First-principles data

Our DFT code (LDA) predicts that Pb in Ag at 750 °C and −0.8 GPa (remark: positive pressure is hydrostatic tension) has an exchange barrier of 0.385 eV, an attempt frequency of 1.74 THz, an activation energy of the solute's diffusion of 1.62 eV and a log10 of the solute's D in cm²/s of -9.966.
r²SCAN+D4 predicts that Zn2P2S6 (space group C2/m, monoclinic) has a magnetic moment of 0.0 μB per atom.
r²SCAN+rVV10 predicts that CuAlSnSe4 (space group I-4, tetragonal) has a formation energy of -0.6 eV per atom.
HSE06 with charge correction, and PBE+U band edges corrected to HSE06 predicts that the calcium defect in Ga30In6N36 has a level above the valence edge of 0.6295 eV and a luminescence energy of 1.45 eV.
r²SCAN gives the (100) face of Ba2Pd2In (space group Fdd2, orthorhombic) a surface energy of 0.6 J/m².
VASP (PBE-MBD) predicts that simulated CH3Cl has a lattice energy of 30.8 kJ/mol, a molar volume of 37.1 cm³/mol and a density of 1.36 g/cm³.
r²SCAN+rVV10 predicts that Rb3BiZrO6 (space group C2, monoclinic) has a formation energy of -2.0 eV per atom.
r²SCAN predicts that TlGaF6 (space group P312, trigonal) has an electron effective mass of 0.50 electron masses.